clean (100)-oriented TiN surface, reaction RuO4 → RuO3* + O* at a full inhibitor layer of ethanethiol (bound by EtSH → C2H5S* + ½ H2; 5.0 per nm²), less one molecule per cell,, cell footprint 1.78 nm² by optB88-vdW//r2SCAN+rVV10 (remark: not checked against measurements; its electronic state is in doubt; other bonds change too; the inhibitors move aside, over an unknown barrier) => TS energy relative to separated reactants -4.91 eV, ΔE‡ (from the adsorbed state) 1.11 eV, ETS(inhibited) − ETS(uninhibited), each at its best site 1.15 eV, reaction energy from the separated reactants to the adsorbed products -5.15 eV
HfZrO4 (space group Cmmm), Er on Zr's site by DD-RSH-CAM (remark: a lower state may be missing; the carriers may be the host's own; a charge may not be stable; a further charge may be stable; this method missed its lab check) => most positive thermodynamically stable charge state 1 e
H2 adsorbed on Al-terminated RuAl(100) precovered with 1.9 tmm per nm², 1.07 nm² cell, tmm: trimethylenemethane by rev-vdW-DF2 (remark: this method missed its lab check on clean surfaces) => adsorption energy, with more negative values meaning stronger binding -0.07 eV, change in adsorption energy relative to the clean surface (positive = weaker binding) -0.03 eV
zinc-blende BP (space group F-43m), interstitial Na, charge +1, no free-carrier scattering, 1e20 defects/cm³ by PBEsol (partly with r2SCAN force constants) + T-matrix and Boltzmann transport (remark: the same calculation in r2SCAN missed its lab check on dopants that give free carriers) => lattice thermal conductivity at 300 K with defect scattering from force-constant changes only (defect mass neglected) 290 W/(m·K)
amorphous HfO2 with 6.7 OH/nm², reaction AsH3 → AsH2* + H* (with the H going to the surface's O), 10 Pa gas pressure, 1.19 nm² cell by transition-state theory on optB88-vdW//r2SCAN+rVV10 (remark: r2SCAN+rVV10 missed its lab check on sticking probabilities; one patch of a glass that a learned potential made; other bonds change too) => Ea(from adsorbed state, 250 °C) in the Arrhenius rate law 0.82 eV, base-10 logarithm of the unimolecular rate constant from the adsorbed state in s⁻¹ at 250 °C 3.9, log10 of the rate constant of the reverse reaction in s⁻¹ at 250 °C 13.0, log10 of the one-way (forward) rate per site in s⁻¹ at 250 °C, with no reverse reaction -2.3
gas-phase silylation Ir(CH2CHCHCH2)Cp + SiH4 → Ir(CH2CHCHCH2)(SiH3) + CpH by ωB97X-D3(BJ) => first reactant's reacting Ir–C bond length 2.19 Å, Mayer bond order of the first reactant's reacting iridium–carbon bond 2.16, Hirshfeld atomic charge on iridium in reactant 1 0.15 e, separation between the H and Si atoms of the second reactant's reacting bond 1.48 Å, H–Si Mayer bond order in the second reactant (reacting bond) 0.96
the gas-phase dissociative ionization e⁻ + PdOBr → PdBr⁺ + O + 2 e⁻ by CCSD(T)//ωB97X-D3(BJ) (remark: not checked against measurements) => thermochemical onset at 0 K 11.81 eV
CH2NCCH adsorbed on Al/Co-terminated CoAl(110) by rev-vdW-DF2 (remark: this method missed its lab check) => adsorption energy, with more negative values meaning stronger binding -3.40 eV, formation energy E_f with respect to gaseous CH4, NH3 and H2 3.84 eV
Langmuir–Hinshelwood step H2* + O* → OH* + H* on the (110) surface of Mo precovered with 10.7 O per nm², 1.12 nm² of surface per periodic cell by RPBE//rev-vdW-DF2 (remark: not checked against measurements; the layer rearranges into a lower form than its reference; the layer has a lower arrangement that the search missed) => ΔEr (each adsorbed species calculated separately) -0.09 eV
isolated N⁰–W⁰ atom pair, energies in the center-of-mass system, collision at zero impact parameter, lowest state found by scalar-relativistic MP2 (remark: not checked against measurements; less sure, as one determinant describes the pair poorly) => r_min at 300 eV 0.659 Å
Al centre with 3 N(CH3)2 groups adsorbed at the Al/Rh-terminated (110) face of RhAl by r2SCAN+rVV10//rev-vdW-DF2 (remark: the same calculation in rev-vdW-DF2 missed its lab check on binding energies) => free energy of adsorption with harmonic vibrational contributions at 200 °C and 10 Pa -1.41 eV, free energy of adsorption with harmonic vibrational contributions at 300 °C and 10 Pa -1.11 eV, free energy of adsorption with harmonic vibrational contributions at 400 °C and 10 Pa -0.81 eV
RhH(PF3)* decomposition to RhH* + PF3* on an Si-terminated MnP-type RhSi(011) slab with axes labelled so that b < a < c by r2SCAN+rVV10//rev-vdW-DF2 (remark: this method puts whole depositions too far uphill) => ΔEr (each adsorbed species calculated separately) 0.76 eV
H-loss channel forming GaF2⁻ in DEA to gaseous GaHF2 by B2GP-PLYP-D3(BJ)//ωB97X-D3(BJ) (remark: not checked against measurements) => thermochemical onset at 0 K 0.50 eV
(2×1)-reconstructed Si0.5Ge0.5(100) surface with each dimer atom capped by a single Cl, band of the Si-Cl stretch of Cl bonded to Si (mixed with the motion of the slab's own bonds; 4 modes per cell), cell covering 1.2 square nanometres by PBEsol (remark: one random arrangement of the alloy) => harmonic band position averaged over modes with intensities as weights 557 cm⁻¹
the reaction RuCl4* + AlH2* → AlH2Cl* + RuCl3* on Ru(0001) by harmonic transition-state theory on RPBE//rev-vdW-DF2 (remark: further bonds break past the saddle) => log10(kf/s⁻¹) at 200 °C, per site at unit coverages 7.9, log10(kf/s⁻¹) at 300 °C, per site at unit coverages 8.8, log10(kf/s⁻¹) at 400 °C, per site at unit coverages 9.5, log10 kb (s⁻¹ per site, unit coverages) at 300 °C 0.8
O interstitial at the (111) twin boundary in MnP-type NiSi, area per solute atom of 1.14 nm² by PBEsol (remark: not checked against measurements; the cut leaves faces that lie above the crystal's plain ones) => Δ(2γ_int) per solute atom in the Rice-Wang model, solute at its most stable site on either fracture surface (negative = embrittling) -1.99 eV